formula  space group  case  functional  remark  result
otherwise clean Si(001)-2×1  -  reaction H* + H* → H2(g) (recombinative desorption) at neighbouring atoms of two dimers in one row (Ge-H and Ge-H), 2.36 nm² cell  transition-state theory on r2SCAN+rVV10  this method missed its lab check on barriers; a state with two lone dangling bonds may have a lower, spin-polarized form  log10 of k in 1/s for the activated step at a temperature of 400 °C 1.4; log10 of k in 1/s for the activated step at a temperature of 600 °C 4.2; log10 of k in 1/s for the activated step at a temperature of 800 °C 5.9; log10 of k in 1/s for the activated step at a temperature of 1000 °C 7.1
ScAl  Pm-3m, No. 221  F at a vacancy trap on the Sc sublattice, F coordinated by 2 Al and 3 Sc  r²SCAN  not checked against measurements  ZPE-uncorrected E_bind(F_i–vacancy) with attraction taken as positive 0.35 eV; vacancy trapping energy of interstitial fluorine with zero-point correction (positive when trapping is favorable) 0.35 eV
amorphous Si3N4 surface with 4.3 NH2 nm⁻² and 4.3 NH nm⁻²  -  reaction N-H* + Hf(NMe2)4 → N-Hf(NMe2)3* + HNMe2 (Hf(NMe2)4 = tetrakis(dimethylamido)hafnium) at a full inhibitor layer of trichloro(propyl)silane (bound by Si(nPr)Cl3 + H* → SiC3H7Cl2* + HCl; 2.6 per nm²), surface cell area 1.16 nm², p = 10 Pa  transition-state theory on rev-vdW-DF2//r2SCAN+rVV10  not checked against measurements; an unconfirmed saddle; its edge-sharing tetrahedra may be unusually reactive; one patch of a glass that a learned potential made; the separated products may be too high; the slab has a lower form; with estimated vibrations  log10 of the net turnover frequency in s⁻¹ at 150 °C, neglecting competing reactions -29.3; log10 of the net turnover frequency in s⁻¹ at 250 °C, neglecting competing reactions -25.0; log10 of the net turnover frequency in s⁻¹ at 350 °C, neglecting competing reactions -22.0
m-zirconia  -  substitutional Ti on the Zr site, chemical potentials referenced to the elemental phases  rev-vdW-DF2 with HSE06 band edges  not checked against measurements  E_form (EF at midgap) 1.61 eV; stable charge state q at midgap EF 0.00 e
fluorinated bixbyite In2O3(111), F areal density 3.4 × 10¹⁴ cm⁻²  -  top In atom (originally bonded to 3 O and 3 F) carrying 3 Me2amd (the surface has 3 F fewer; Me2amd = N,N'-dimethylacetamidinate), 1.78 nm^2 surface supercell  r2SCAN+rVV10  a state may be metastable  Bader charge q of the indium atom 1.90 e; total ligand charge by Bader partitioning -1.57 e; In atom outward displacement 2.77 angstrom; bond length from the In atom to its nearest bonded surface atom 2.13 angstrom; Nb(In–surface), remaining 1
aqueous cleavage of the Si-H bond of Si(SiH3)(NH2)(OH)-H (a cluster model of silicon with nitrogen) by F⁻  -  extra explicit waters: 3, etchant: 1 M, mechanism: associative  ωB97M-V/C-PCM//B3LYP-D4  this method missed its lab check; the change with temperature is unreliable  log₁₀(k_TST/s⁻¹) per bond (80 °C, [etchant] = 1 M) 1.3
amorphous phase of In-Ga-Zn-O with 1:1:2 cation stoichiometry  -  Zn atom (bonded to 3 O; 3.24 Å from the defect) at an O vacancy holding one H (charge -1; as H on metal; the missing O was bonded to 2 Ga and 1 Zn; nearest metals Ga at 1.6 Å, Zn at 2.0 Å, In at 3.0 Å, Zn at 3.2 Å and Zn at 3.4 Å)  HSE06 on r2SCAN geometries  such values missed their lab check; a learned potential made the glass; it may ionize in a larger cell; metals trap two of the electrons, and in HSE06 such forms are almost never as stable as charge +1; includes a lasting rearrangement of the glass; the sign means little, as η is near 1  C_Q(⁶⁷Zn) -49.6 MHz
amorphous WO3 with 4.1 × 10¹⁴ OH/cm² (model of W native oxide)  -  reaction O-H* + MoO2(acac)2 → O-MoO2(acac)* + Hacac (MoO2(acac)2 = bis(acetylacetonato)dioxomolybdenum), simulation cell cross-section 1.46 nm²  ωB97M-V//r2SCAN+rVV10  not checked against measurements; one patch of a glass that a learned potential made  ΔE_rxn (separated reactants → separated products) -0.91 eV
WC (tungsten carbide)  P-6m2, No. 187  freestanding (0001) thin film (t = 1.28 nm), 9-atomic-layer slab, W termination on both surfaces, 300 K, current ∥ [1-100]  r²SCAN  not checked against measurements  G_ball/W (ΔEF = -0.2 eV) 7.33 G₀/nm; G_ball/W (ΔEF = -0.1 eV) 7.05 G₀/nm; G_ball/W (ΔEF = +0.1 eV) 5.79 G₀/nm; G_ball/W (ΔEF = +0.2 eV) 5.29 G₀/nm
GaAs (gallium arsenide)  F-43m, No. 216  Te substituting for As at an intrinsic stacking fault (ISF) on (111), net charge +1, measured from its energy in the bulk on whichever side of the polar fault is lower in energy  PBEsol on rescaled r2SCAN geometries (VASP)  not checked against measurements; uncertain by about 0.005 eV from the potential step across the fault  site energy at 0.4 Å from the fault center toward the anion face (hexagonal stacking) -0.044 eV; segregation energy in a hexagonally stacked layer 2.9 Å from the fault centre towards the cation face -0.029 eV
tin-doped R3m InGaZnO4 with a dopant concentration of 1.4×10²¹ cm⁻³ (11.1% of the zinc sites)  -  crystal with separate Ga and Zn layers, neutral dopants in a periodic supercell, undoped r2SCAN lattice parameters, without SOC  LAK on r2SCAN geometries  not checked against measurements; its carriers just fill a band of the ordered array, and might be free in a random alloy  ΔEC on doping, lowest sublevel of the split edge -0.314 eV; lowest-sublevel spectral weight of the split conduction band minimum (CBM) 90 %; conduction band edge shift ΔEc on doping (second-lowest split level) 1.669 eV; spectral weight of the second-lowest level of the split conduction band edge 9 %
gaseous Ti(NH2)  -  name: amidotitanium  r2SCAN-D4//ωB97X-D3(BJ)  not checked against measurements  IP_vert 6.42 eV; adiabatic IE 6.40 eV; EA (vertical) 0.47 eV; adiabatic electron affinity (EA_a) 0.48 eV; negative-ion vertical detachment energy 0.49 eV
aqueous oxidation of the Si-C bond of SiF3-CH3 (a cluster model of a low-k organosilicate) by H2O2 with F⁻  -  +3 explicit H2O, [preassociated etchant] = 1 M, stepwise oxidation  LC-ωPBE-D3(BJ)/SMD//B3LYP-D4  this method missed its lab check; the change with temperature is unreliable  log10 of the Eyring rate constant per bond (s⁻¹) at 80 °C and 1 M preassociated etchant -11.3
the reaction HBr* + O* → OH* + Br* on Mo(110)  -  -  r2SCAN+rVV10//rev-vdW-DF2  the same calculation in rev-vdW-DF2 missed its lab check  activation barrier with respect to the separately adsorbed reactants 0.01 eV
B19 AuCd  Pmma  -  r2SCAN + Boltzmann transport  this method missed its lab check  phonon-limited electrical resistivity along a at 295 K 6.83 μΩ·cm; phonon-limited electrical resistivity along b at 295 K 8.27 μΩ·cm; phonon-limited electrical resistivity along c at 295 K 8.12 μΩ·cm; ρph,avg at 295 K (average over directions) 7.69 μΩ·cm
Cu(100) (clean surface)  -  ordered monolayer of the amine C8H19N (R-NH2 → RNH2*, R = octyl), 5.26 molecules/nm², 2 per cell  BEEF-vdW on rev-vdW-DF2 geometries  not checked against measurements  energy change per molecule on reaction of the gas with the uncoated surface (negative if energy is released) -0.80 eV; Φ_bare 4.74 eV